First-principles data

RPBE run on Si dangling bond backed by C_2O in the interface region of SiO₂ on the 3C-SiC(001) substrate, 0.8 Å into the 3C-SiC from interface 1, total charge 0, reaction: Si• + H2O → Si-OH + H (remark: one path at one site in one model; the bonds that change differ from those named; not checked against measurements) finished: energy of the initial state with respect to the neutral dangling bond plus free H₂O = 0.31 eV